Computed values

At the r2SCAN meta-GGA level, an O atom (bonded to 3 Ga and 1 Zn; 2.88 Å from the defect) at an O vacancy (charge 0; the missing O was bonded to 2 Ga and 2 Zn; nearest metals Ga at 1.6 Å, Ga at 1.8 Å, Zn at 2.5 Å, Zn at 2.6 Å and Zn at 2.8 Å) in Ga-Zn-O in the amorphous phase (Ga:Zn at. ratio 2:1) (remark: such values missed their lab check; a learned potential made the glass) shows a C_Q(¹⁷O) of -1.86 MHz and an asymmetry parameter η of the electric field gradient tensor of 0.45.